{"formula": "monoclinic AsSe₂", "sg": "C2", "xc": "DD-r2SCANH with spin-orbit coupling", "lowest direct band-to-band transition energy minus band gap in DD-r2SCANH [eV]": 0.16}